Simulation summary

tetragonal zircon bismuth vanadium tetraoxide in I41/amd, No. 141, Nb at the vanadium position (Nb_V), sublattice concentration 1/6 by DFT (r2SCAN) -> cell parameter a 7.329 Å, lattice parameter c 6.501 Å, mean distance between the dopant and its 4 nearest neighbours 1.840 Å, relative variation of the volume per atom 1.623 %
nickel (Ni), Pb at a substitutional site (Pb_Ni), sublattice concentration 1/27 by DFT (PBEsol) -> cell parameter a 3.509 Å, mean distance between the dopant and its 12 nearest neighbours 2.553 Å, relative variation of the volume per atom 3.984 %
CsRbAs3 in Fmmm by DFT (r2SCAN) -> cell parameter a 9.179 Å, unit-cell parameter b 10.31 Å, lattice parameter c 16.18 Å
monoclinic HfZrNb2S8 in C2/m, No. 12, Br at the S position (Br_S) (site 1 of 4), sublattice concentration 1/16 by r²SCAN+D3(BJ) -> cell parameter a 24.39 Å, unit-cell parameter b 3.561 Å, lattice parameter c 6.168 Å, mean distance between the dopant and its 3 nearest neighbours 2.810 Å, relative variation of the volume per atom 3.213 %
YTi2Co2 in I4/mmm, Cu substituting for Co, 1 in 10 by DFT (r2SCAN) -> cell parameter a 4.163 Å, lattice parameter c 9.735 Å, mean distance between the dopant and its 5 nearest neighbours 2.512 Å, relative variation of the volume per atom 0.830 %
hexagonal Zr6SnBi2 in P-62m, No. 189 by DFT (r2SCAN) -> cell parameter a 7.765 Å, lattice parameter c 4.087 Å, ρ_calc 8.435 g/cm3, average nearest-neighbour interatomic distance 2.950 Å, shortest interatomic distance 2.823 Å
rhombohedral GaAl5P6 in R3, No. 146 by hybrid DFT (HSE06) -> cell parameter a 6.692 Å, lattice parameter c 19.04 Å
cubic HfCu4Zn in F-43m, No. 216, Ti at the Hf position (Ti_Hf), sublattice concentration 1/4 by DFT (r2SCAN) -> cell parameter a 6.823 Å, mean distance between the dopant and its 16 nearest neighbours 2.836 Å, relative variation of the volume per atom -1.041 %